DFT results

Ag₁₅BiAl₁₆Te₈S₂₄ (P1, triclinic) | r2SCANh | calculated band-gap energy (incl. SOC) 1.82 eV | mass density 4.46 g/cm^3 | energy relative to the most stable decomposition products 66 meV atom⁻¹
BiRhTi₄Sn₁₄O₄₀ (P1, triclinic) | r2SCANh | calculated band-gap energy (incl. SOC) 1.63 eV | mass density 6.66 g/cm^3 | energy relative to the most stable decomposition products 38 meV atom⁻¹
Pb₁₆HgZr₁₅O₄₈ (R3, rhombohedral) | HSE06 | calculated band-gap energy (incl. SOC) 3.05 eV | mass density 8.16 g/cm^3 | energy relative to the most stable decomposition products 61 meV atom⁻¹
CsK7Si8 (P4122) | HSE06 | calculated band-gap energy (incl. SOC) 1.82 eV
Cu12Zn6TiSi5Te12S12 (C2) | r2SCANh | calculated band-gap energy (incl. SOC) 1.41 eV | mass density 5.11 g/cm^3 | energy relative to the most stable decomposition products 62 meV atom⁻¹
Rb₆Na₄Cu₂BiSb₃ (R3̄m, rhombohedral) | HSE06 | calculated band-gap energy (incl. SOC) 0.95 eV
Rb8Zn11GeS16 (C2) | HSE06 | calculated band-gap energy (incl. SOC) 2.91 eV
GeSi₁₁C₁₂ (Pm, monoclinic) | HSE06 | calculated band-gap energy (incl. SOC) 3.09 eV
Zn8Be8Ge15RuN32 (P-4) | B3LYP | calculated band-gap energy (incl. SOC) 2.94 eV | mass density 5.50 g/cm^3 | energy relative to the most stable decomposition products 78 meV atom⁻¹
In₁₅IrSi₈O₄₀ (P2, monoclinic) | r2SCANh | calculated band-gap energy (incl. SOC) 1.68 eV | mass density 5.13 g/cm^3 | energy relative to the most stable decomposition products 83 meV atom⁻¹
Li8Ge2TeSe7 (Pmn21) | HSE06 | calculated band-gap energy (incl. SOC) 2.58 eV
TiSn₇O₁₆ (Immm, orthorhombic) | HSE06 | calculated band-gap energy (incl. SOC) 3.39 eV
Sr₈CuIn₁₄SbSe₁₆S₁₆ (Pm, monoclinic) | HSEsol | calculated band-gap energy (incl. SOC) 1.24 eV | mass density 4.75 g/cm^3 | energy relative to the most stable decomposition products 35 meV atom⁻¹
Pb2Lu5Ta17O54 (P1) | r2SCANh | calculated band-gap energy (incl. SOC) 2.32 eV | mass density 9.13 g/cm^3 | energy relative to the most stable decomposition products 42 meV atom⁻¹
ZnSe2O5 (Pbcn), temperature: 300, carriers: holes, doping: 19 | r2SCAN's bands with HSE06's correction to the gap (with spin-orbit coupling) | calculated band-gap energy (incl. SOC) 4.40 eV
Hf₇O₁₃(TeO₃) (P1, triclinic) | HSE06 | calculated band-gap energy (incl. SOC) 4.71 eV
Sr8Zn15PdO24 (Pm) | HSE06 | calculated band-gap energy (incl. SOC) 2.93 eV | mass density 6.03 g/cm^3 | energy relative to the most stable decomposition products 71 meV atom⁻¹
PbMg₃Zn₂₀O₂₄ (R3, rhombohedral) | HSE06 | calculated band-gap energy (incl. SOC) 2.07 eV | mass density 5.58 g/cm^3 | energy relative to the most stable decomposition products 39 meV atom⁻¹
Cu₅InSi₂Se₈ (P1, triclinic) | r2SCANh | calculated band-gap energy (incl. SOC) 0.65 eV | mass density 5.37 g/cm^3 | energy relative to the most stable decomposition products 33 meV atom⁻¹
Ca7Ag16CdTe16 (P2/m) | HSEsol | calculated band-gap energy (incl. SOC) 0.70 eV | mass density 6.54 g/cm^3 | energy relative to the most stable decomposition products 13 meV atom⁻¹
In7AlP8 (F-43m) | HSE06 | calculated band-gap energy (incl. SOC) 1.62 eV | mass density 4.48 g/cm^3 | energy relative to the most stable decomposition products 11 meV atom⁻¹
Rb₁₂Sc₃In₁₁O₂₆ (R3, rhombohedral) | HSE06 | calculated band-gap energy (incl. SOC) 2.77 eV
ordered Cd₀.₅Zn₁.₅NH₂F₃ (Pmn2₁, orthorhombic) | HSE06 | calculated band-gap energy (incl. SOC) 4.69 eV | mass density 3.77 g/cm^3 | energy relative to the most stable decomposition products 21 meV atom⁻¹
Sn₁₂Ge₁₁OsO₄₈ (Cmmm, orthorhombic) | B3LYP | calculated band-gap energy (incl. SOC) 1.76 eV | mass density 6.68 g/cm^3 | energy relative to the most stable decomposition products 79 meV atom⁻¹
AgAl9P4Se8 (C2) | HSE06 | calculated band-gap energy (incl. SOC) 2.00 eV
Ba₇Bi₈TeCl₄₀ (P2, monoclinic) | HSEsol | calculated band-gap energy (incl. SOC) 1.40 eV | mass density 3.63 g/cm^3 | energy relative to the most stable decomposition products 91 meV atom⁻¹
Li4CaLa2Al2N6 (C2/m) | HSE06 | calculated band-gap energy (incl. SOC) 3.01 eV | energy relative to the most stable decomposition products 70 meV atom⁻¹
La7Cu6RhO21 (P-1) | HSE06 | calculated band-gap energy (incl. SOC) 0.92 eV
ZnIn₁₆Al₁₄SiP₃₂ (P1, triclinic) | HSE06 | calculated band-gap energy (incl. SOC) 2.22 eV
Mg₇Sn₉F₄₈ (R3̄, rhombohedral) | HSE06 | calculated band-gap energy (incl. SOC) 4.03 eV
La8Ga16O35S (Cm) | r2SCANh | calculated band-gap energy (incl. SOC) 3.99 eV | mass density 5.89 g/cm^3 | energy relative to the most stable decomposition products 104 meV atom⁻¹
TaRe₇Te₈Se₈Cl₃₂ (P1, triclinic) | HSE06+D3 | calculated band-gap energy (incl. SOC) 1.24 eV | mass density 4.72 g/cm^3 | energy relative to the most stable decomposition products 54 meV atom⁻¹